Calculated properties

formula; space group; case; theory; result
Cd3N2; P-3m1; -; hybrid DFT (HSE06); density of states within about 0.2 eV of the Fermi energy 0.058 states/eV per atom
TaHfInC; P-3m1; -; DFT-PBEsol; "density of states within about 0.2 eV of the Fermi energy 0.267 states/eV per atom; isotropic shear modulus μ (Hill approximation) 109.4 GPa; Hill Young's modulus EH 268.5 GPa; elastic stiffness constant C11 317.1 GPa; elastic stiffness constant C12 81.46 GPa; elastic stiffness constant C13 99.02 GPa"
WFe2Ni; P4/mmm; at 5 GPa; TASK; "density of states within about 0.2 eV of the Fermi energy 0.602 states/eV per atom; avg. Fermi velocity vF 3.481 10⁵ m/s; DOS spin polarization near EF -9.83 %; maximum local spin moment 1.972 μ_B"
TiV4W; F-43m; -2% biaxial strain in the (001) plane; hybrid DFT (HSE06); "density of states within about 0.2 eV of the Fermi energy 1.071 states/eV per atom; strain energy per atom 7.790 meV atom⁻¹; ⟨σ∥⟩ (tension positive) -5.631 GPa"
Sc3Zn2In; P4/mmm; -; hybrid DFT (HSE06); density of states within about 0.2 eV of the Fermi energy 0.456 states/eV per atom
TiMoSeTe3; P3m1; -; MS1; density of states within about 0.2 eV of the Fermi energy 0.217 states/eV per atom
Y2ScGaN; P4/mmm; -; hybrid DFT (HSE06); density of states within about 0.2 eV of the Fermi energy 0.387 states/eV per atom
TiCoGe; P-62m; -2.4% uniaxial strain along [11-20]; DFT (LDA); "density of states within about 0.2 eV of the Fermi energy 0.844 states/eV per atom; maximum local spin moment 0.002 μ_B"